According to r2SCAN+U, AcMoO4 (I41/a) has a formation energy of -2.85 eV/atom.
According to r2SCAN+rVV10, EuAg2SnSe4 (I222) has a formation energy of -0.78 eV/atom.